First-principles data

Bi$_2$Si$_3$O$_9$ (P6$_3$/m, No. 176) was studied in DFT (r2SCAN), where its rms displacement along one axis at 298 K (Bi) equals 0.081 Å, its rms displacement along one axis at 298 K (Si) equals 0.072 Å and its rms displacement along one axis at 298 K (O) equals 0.102 Å.
BaZn$_2$Al$_2$ (I4/mmm, No. 139) was studied in DFT (r2SCAN), where its rms displacement along one axis at 298 K (Ba) equals 0.092 Å, its rms displacement along one axis at 298 K (Zn) equals 0.110 Å and its rms displacement along one axis at 298 K (Al) equals 0.108 Å.
ordered W$_{0.75}$Mo$_{0.25}$ (P4/mmm, No. 123) was studied in DFT (r2SCAN), where its rms displacement along one axis at 298 K (W) equals 0.046 Å and its rms displacement along one axis at 298 K (Mo) equals 0.047 Å.
Within r2SCAN+U, Rb$_2$NaVOF$_5$ (I4mm, No. 107) is found to have a rms displacement along one axis at 298 K (Rb) of 0.115 Å, a rms displacement along one axis at 298 K (Na) of 0.105 Å, a rms displacement along one axis at 298 K (V) of 0.083 Å, a rms displacement along one axis at 298 K (O) of 0.113 Å and a rms displacement along one axis at 298 K (F) of 0.121 Å.
scheelite-type YAsO4 (I41/a) was studied in DFT (r2SCAN), where its rms displacement along one axis at 298 K (Y) equals 0.063 Å, its rms displacement along one axis at 298 K (As) equals 0.057 Å and its rms displacement along one axis at 298 K (O) equals 0.077 Å.
RuIrO$_4$ (I4$_1$md, No. 109) was studied in DFT (r2SCAN), where its rms displacement along one axis at 298 K (Ru) equals 0.045 Å, its rms displacement along one axis at 298 K (Ir) equals 0.043 Å and its rms displacement along one axis at 298 K (O) equals 0.062 Å.
Within r2SCAN+rVV10, FeSn$_2$(CN)$_6$ (P$\bar{3}$, No. 147) is found to have a rms displacement along one axis at 298 K (Fe) of 0.097 Å, a rms displacement along one axis at 298 K (Sn) of 0.114 Å, a rms displacement along one axis at 298 K (C) of 0.113 Å and a rms displacement along one axis at 298 K (N) of 0.144 Å.
Within DFT (r2SCAN), ordered Ge$_{0.5}$Si$_{0.5}$ (Pmma, No. 51) is found to have a rms displacement along one axis at 298 K (Ge) of 0.080 Å and a rms displacement along one axis at 298 K (Si) of 0.080 Å.